Calculated properties

compound & system & functional & electron affinity [eV] \\
\hline
Hf3S4Se2 & sheet, +0.75% biaxial strain in its plane & DFT-PBEsol & 5.02 \\